Computed values

Q: What does r²SCAN+U give for dittmarite-type KMnPO<sub>4</sub>·H<sub>2</sub>O?
A: The mean atomic volume is 11.5 Å³ per atom.